DFT results

crystal	space group	method	formation energy from the elements [eV/atom]
B5N3P2	Cm	PBEsol	-0.55